First-principles data

Q: What does HSE06 give for Ca<sub>2</sub>CrP<sub>3</sub> (space group P-1, #2) (under biaxial strain of -1% in the (001) plane)?
A: The strain energy E<sub>s</sub> is 1.170 meV per atom and the avg. in-plane stress (+ = tension) is -0.912 GPa.

Task: estimate the PET-OMat-S (machine-learned potential) result for half-Heusler NiMnSb (under biaxial strain of +2.25% in the (001) plane).
Answer: strain energy E<sub>s</sub> 8.609 meV per atom and avg. in-plane stress (+ = tension) 3.564 GPa

Task: estimate the r2SCAN result for TaP (space group I41md) (+1.5% biaxial strain in the (100) plane).
Answer: strain energy E<sub>s</sub> 7.264 meV per atom and avg. in-plane stress (+ = tension) 5.126 GPa

Q: What does PBEsol give for Sr<sub>6</sub>AsP<sub>2</sub>At<sub>3</sub> (space group C2/m, #12) (+2% [100] uniaxial strain, lateral dimensions fixed)?
A: The strain energy E<sub>s</sub> is 2.439 meV per atom and the uniaxial normal stress (compression negative) is 1.152 GPa.

Q: What does SevenNet-0 (machine-learned potential) give for Ca4Sb2S (space group I-42d) (-0.5% biaxial strain in the (001) plane)?
A: The strain energy E<sub>s</sub> is 0.353 meV per atom and the avg. in-plane stress (+ = tension) is -0.397 GPa.

Q: What does PET-OMAD-S (machine-learned potential) give for AlAgF<sub>6</sub> (space group R-3, #148) (-3% [0001] uniaxial strain, lateral dimensions fixed)?
A: The strain energy E<sub>s</sub> is 3.008 meV per atom and the uniaxial normal stress (compression negative) is -2.786 GPa.

Q: What does PBEsol give for LiAgB<sub>2</sub>S<sub>4</sub> (space group I-4, #82) ([110], [001] shear strain component = +1.12%)?
A: The strain energy E<sub>s</sub> is 0.268 meV per atom and the shearing stress (τ) is 0.532 GPa.

Q: What does r2SCAN give for Cs2KGaF6 (space group Fm-3m) (+3% uniaxial strain along [001])?
A: The strain energy E<sub>s</sub> is 2.385 meV per atom and the uniaxial normal stress (compression negative) is 1.732 GPa.